Calculated properties

When NH2* + O* → NH* + OH* on δ-Ni2Si(100) (Ni termination, b < a < c) is calculated with optB88-vdW//rev-vdW-DF2 (remark: the same calculation in rev-vdW-DF2 missed its lab check; a lower minimum lies just before the saddle), the reaction barrier referenced to the separately adsorbed reactants is 0.84 eV.
When Pt(MeCp)Me3 adsorbed on Ru(0001), with a full layer of H in fcc hollows (adsorbed without dissociation, 0.99/nm²) is calculated with vdW-DF2 (remark: not checked against measurements), the E_slab+ads − E_slab − E_ads,free is -0.55 eV.
When HF-induced splitting of Si(OH)3-OSiF3 (SiO2 model cluster) at its Si–O bond with H3O⁺ as co-reactant under aqueous conditions (3 additional explicit water molecules, 1 M preassociated etchant, associative pathway) is calculated with LC-ωPBE-D3(BJ)/SMD//B3LYP-D4 (remark: this method missed its lab check), the relative Gibbs energy of the pre-reactive complex (25 °C, separated reactants as zero) is 29.8 kJ mol⁻¹, the activation free energy ΔG‡ from the isolated reactants to TS1 at 25 °C (H transfer with formation of the Si-F bond) is 51.7 kJ mol⁻¹, the ΔGIM relative to the sum of the isolated reactants (adduct intermediate, T = 25 °C) is 23.6 kJ mol⁻¹, the ΔG_TS2 (Si-O breaking + H transfer, T = 25 °C, relative to the free reactants) is 42.8 kJ mol⁻¹ and the ΔG(separated reactants → product complex) at 25 °C is 20.1 kJ mol⁻¹.
When a C atom (bonded to 2 H, C and S) of intact adsorbed BuSH on adsorbate-free Cu (111) facet (θ = 1.14 nm⁻²) is calculated with RPBE ΔSCF on r2SCAN+rVV10 geometries (remark: its lab check passed, but had no case like this), the binding energy Eb of the carbon 1s level with respect to the Fermi energy after calibration to one experimental line is 285.32 eV.